Relaxed structures from a DFT study of the reaction Si2H6* → SiH3SiH2* + H* on Si-terminated tetragonal MoSi2(112) precovered with 3.6 (Cp) per nm²

They can include metastable forms and reference structures, such as a clean host or a free molecule. Learned potentials proposed many of the starting structures, and made any amorphous part.

A slab (C30H30Mo32Si80), relaxed in rev-vdW-DF2 with the first 64 atoms held:
172
Lattice="12.8556 0 0 -0.0108 12.8556 0 0 0 30" pbc="T T F"
Si 0.033 0.033 6
Si 6.461 0.033 6
Si 3.244 3.247 6
Si 9.672 3.247 6
Si 0.028 6.461 6
Si 6.456 6.461 6
Si 3.239 9.675 6
Si 9.667 9.675 6
Si 4.03 0.817 6.673
Si 10.458 0.817 6.673
Si 0.814 4.031 6.673
Si 7.242 4.031 6.673
Si 4.025 7.245 6.673
Si 10.453 7.245 6.673
Si 0.808 10.459 6.673
Si 7.236 10.459 6.673
Mo 1.63 1.631 7.321
Mo 8.058 1.631 7.321
Mo 4.841 4.845 7.321
Mo 11.269 4.845 7.321
Mo 1.624 8.059 7.321
Mo 8.052 8.059 7.321
Mo 4.836 11.273 7.321
Mo 11.263 11.273 7.321
Si 5.657 2.445 7.968
Si 12.085 2.445 7.968
Si 2.44 5.659 7.968
Si 8.868 5.659 7.968
Si 5.652 8.873 7.968
Si 12.079 8.873 7.968
Si 2.435 12.087 7.968
Si 8.863 12.087 7.968
Si 0.015 0.015 8.641
Si 6.443 0.015 8.641
Si 3.226 3.229 8.641
Si 9.654 3.229 8.641
Si 0.01 6.443 8.641
Si 6.438 6.443 8.641
Si 3.221 9.657 8.641
Si 9.649 9.657 8.641
Mo 4.042 0.829 9.289
Mo 10.47 0.829 9.289
Mo 0.826 4.043 9.289
Mo 7.253 4.043 9.289
Mo 4.037 7.257 9.289
Mo 10.465 7.257 9.289
Mo 0.82 10.471 9.289
Mo 7.248 10.471 9.289
Si 1.642 1.643 9.937
Si 8.069 1.643 9.937
Si 4.853 4.857 9.937
Si 11.281 4.857 9.937
Si 1.636 8.071 9.937
Si 8.064 8.071 9.937
Si 4.847 11.285 9.937
Si 11.275 11.285 9.937
Si 5.639 2.427 10.609
Si 12.066 2.427 10.609
Si 2.422 5.641 10.609
Si 8.85 5.641 10.609
Si 5.633 8.855 10.609
Si 12.061 8.855 10.609
Si 2.417 12.069 10.609
Si 8.845 12.069 10.609
Mo 0.015 0.016 11.244
Mo 3.23 3.227 11.245
Mo 0.006 6.445 11.25
Mo 6.447 0.014 11.274
Mo 9.658 3.233 11.258
Mo 6.443 6.437 11.258
Mo 3.217 9.651 11.255
Mo 9.646 9.663 11.257
Si 0.814 4.018 11.839
Si 10.451 7.236 11.841
Si 4.026 0.814 11.87
Si 10.454 0.815 11.892
Si 7.234 4.026 11.873
Si 4.006 7.247 11.865
Si 0.807 10.447 11.859
Si 7.238 10.463 11.874
Si 1.649 1.622 12.737
Si 11.266 4.848 12.712
Si 8.032 8.075 12.732
Si 11.273 11.267 12.737
Si 8.064 1.623 12.762
Si 4.846 4.838 12.753
Si 1.639 8.054 12.788
Si 4.836 11.27 12.762
Mo 5.636 2.416 13.145
Mo 12.059 2.415 13.138
Mo 2.409 5.614 13.121
Mo 5.617 8.843 13.125
Mo 12.043 8.845 13.138
Mo 2.405 12.05 13.12
Mo 8.83 5.629 13.16
Mo 8.851 12.067 13.18
Si 0.075 0.016 13.82
Si 3.273 3.232 13.832
Si 9.703 3.217 13.841
Si 6.477 6.442 13.839
Si 6.461 0.043 13.881
Si 0.022 6.485 13.854
Si 3.261 9.664 13.856
Si 9.646 9.708 13.859
Si 0.746 4.043 14.284
Si 10.335 7.287 14.286
Si 3.98 0.757 14.469
Si 7.337 3.852 14.492
Si 4.123 7.021 14.457
Si 0.801 10.382 14.463
Si 7.165 10.44 14.456
Si 10.638 0.62 14.569
H 0.285 1.939 16.165
H 2.55 1.127 16.341
H 2.632 7.277 16.263
H 7.017 7.968 16.275
C 3.608 0.801 16.389
C 11.034 1.105 16.45
H 10.489 2.071 16.445
C 7.311 4.091 16.431
C 3.671 6.906 16.358
C 6.965 10.236 16.378
C 0.519 10.436 16.424
H 11.104 10.589 16.394
H 3.187 4.676 16.452
H 5.876 10.401 16.461
H 6.232 4.242 16.611
H 8.007 6.251 16.585
C 11.982 9.991 16.631
H 3.269 11.415 16.649
C 7.437 8.869 16.715
H 0.778 11.464 16.715
C 12.48 1.306 16.754
C 8.16 5.218 16.879
C 3.729 5.515 16.887
C 1.344 9.328 16.945
H 7.516 1.891 16.99
H 4.585 2.755 17.018
H 2.427 9.355 17.029
C 3.781 12.311 16.995
C 7.909 2.901 17.091
C 12.002 8.712 17.123
C 4.484 1.686 17.19
H 4.678 8.755 17.226
C 7.774 11.123 17.235
C 4.504 7.684 17.302
H 11.129 8.094 17.331
C 0.516 8.301 17.32
H 7.644 12.203 17.256
C 10.563 0.247 17.561
C 8.432 8.964 17.639
C 9.152 4.738 17.682
H 0.831 7.338 17.724
H 9.525 12.781 17.672
C 8.993 3.305 17.821
C 12.791 0.639 17.902
C 4.526 5.501 17.994
C 8.642 10.363 17.963
C 4.686 12.409 18.009
C 5.129 0.935 18.127
H 9.947 5.324 18.146
H 8.975 8.129 18.082
C 5.019 6.843 18.242
H 0.916 0.61 18.38
H 9.638 2.664 18.421
C 11.589 12.833 18.401
H 4.755 4.631 18.609
H 5.045 11.59 18.633
H 9.388 10.724 18.669
H 5.859 1.301 18.851
H 5.698 7.122 19.047
H 11.547 12.22 19.302
